Simulation summary

We ran r²SCAN on tetragonal Ca2Pd3ZnSi4 (P-4m2) (remark: metallic, and in good metals electrons carry most of the heat) and found that its B/G ratio is 2.81, its v_l is 5.37 km s⁻¹, its shear sound velocity is 2.64 km s⁻¹, its Debye-averaged speed of sound is 2.96 km s⁻¹, its Debye temperature is 340 K and its minimum lattice contribution to the thermal conductivity is 0.88 W/m·K. We ran r²SCAN on hexagonal Mg4Pt2InGe (P-6m2) (remark: metallic, and in good metals electrons carry most of the heat) and found that its B/G ratio is 2.02, its v_l is 4.55 km s⁻¹, its shear sound velocity is 2.48 km s⁻¹, its Debye-averaged speed of sound is 2.77 km s⁻¹, its Debye temperature is 311 K and its minimum lattice contribution to the thermal conductivity is 0.75 W/m·K.